Computed values

We ran r2SCAN ΔSCF on r2SCAN+rVV10 geometries on a C atom (in C16H41HfN4; bonded to 2 H, N and C; one of 8 alike) of reacted Hf(NEt2)4 (turned into C16H41HfN4 (with H from the slab, on O)) on α-cristobalite SiO2(101) with 4.9 Q³ silanols/nm² (coverage = 0.61/nm2) (remark: not checked against measurements; other products may be lower) and found that its core-level C 1s binding-energy shift (relative to C bonded to 2 H, N and C in gaseous Hf(NEt2)4, a mean over 8 such atoms) is -0.28 eV, its initial-state part of the C 1s shift (relative to C bonded to 2 H, N and C in gaseous Hf(NEt2)4, a mean over 8 such atoms) is 0.27 eV and its final-state (screening) part of the C 1s shift (relative to C bonded to 2 H, N and C in gaseous Hf(NEt2)4, a mean over 8 such atoms) is -0.55 eV.